Calculated properties

PBEsol predicts that F_O (site 2 of 5) in SiO2 (silica) (No. 36) (on 1 of 16 sublattice sites) (remark: doubtful: the cell isn't fully relaxed) has a net μ_spin per cell of 1 μB and a largest local magnetic moment (spin contribution) of 0.079 μB.
r2SCAN+SOC gives BiLa6Sb3Te2 (No. 2) a DOS near E_F (about ±0.4 eV) of 0.383 states/eV per atom.
r2SCAN predicts that the (010) face of SnBi2FeO6 (No. 14) (9.0 Å thick film) has a total magnetic moment per atom of 0.40 μ_B/atom.
HSE06 predicts that Mn_Ni in Ni3Pt (No. 194) (on 1 of 18 sublattice sites) (remark: doubtful: the cells may be in different spin or electronic states, so their differences needn't come from the stated change) has a DOS near E_F (about ±0.4 eV) of 0.303 states/eV per atom, a spin polarization ratio near the Fermi energy of -39.46 %, a net μ_spin per cell of 22.47 μB and a largest local magnetic moment (spin contribution) of 4.000 μB.
PBEsol predicts that a (100) slab of Co5Ta4 (slab thickness ca. 12 Å, Miller indices {110} in the underlying cubic lattice, Ru substitution at the outermost Co positions) has a DOS near E_F (about ±0.2 eV) of 0.883 states/eV per atom.
HISS+SOC predicts that the (110) face of IrRaNaH6 (No. 216) (8.4 Å thick film) (remark: doubtful: the cells may differ in a second way, such as a distortion that only some of them made, so their differences needn't come from the stated change) has a theoretical bandgap energy of 4.18 eV.
HSEsol predicts that the (110) face of AlNiS2 (No. 122) (3.7 Å thick film) has a theoretical bandgap energy of 2.84 eV.
PBEsol gives As_Ge in GaFe4Ge3 (No. 146) (on 1 of 12 sublattice sites) a DOS near E_F (about ±0.4 eV) of 0.858 states/eV per atom, a spin polarization ratio near the Fermi energy of -51.43 %, a net μ_spin per cell of 19.35 μB and a largest local magnetic moment (spin contribution) of 1.497 μB.
r2SCAN predicts that GaZr3N (No. 63) has a calculated density of 6.915 g cm⁻³, a mean distance to the closest neighbouring atom of 2.383 Å, a lattice constant a of 3.398 Å, a lattice parameter b of 11.42 Å, a unit-cell parameter c of 8.847 Å and an average bond length from Ga to its 8 closest atoms of 2.872 Å.
SOGGA predicts that InGa2AlP4 (I-4) has a theoretical max. energy gap near E_F of 1.477 eV and a theoretical energy of the lowest unoccupied state relative to the highest occupied state of 1.477 eV.
mBEEF predicts that the (10-10) face of GaPd2Ba (No. 194) (11.4 Å thick film) (remark: doubtful: it includes the strain energy of another functional's geometry) has a γ_surf of 1.01 J/m^2.
PBEsol gives a (010) film of SrWO4 (about 12 Å thick (on the ordered crystal's own axes), with Se for the outermost O) a conduction band minimum below the vacuum level of 4.44 eV.
r2SCAN predicts that the (010) surface of Sn2Te5 (C2/m) (10.7 Å film) has a γ_surf of 0.29 J/m^2.
HSE12s predicts that the (110) face of ZnHgTe2 (No. 122) (6.7 Å thick film) has a theoretical smallest valence-to-conduction band gap at the same k-point of 1.989 eV.
HSE06 predicts that the (001) face of Cu3Ni (No. 59) (4.3 Å thick film) has a DOS near E_F (about ±0.2 eV) of 0.341 states/eV per atom.
HSE12s gives NbSc9Ge6 (No. 174) (near pair) (remark: doubtful: the average over energy may be far from the value at the Fermi level itself, and can even change the other way) a DOS near E_F (about ±0.4 eV) of 0.457 states/eV per atom.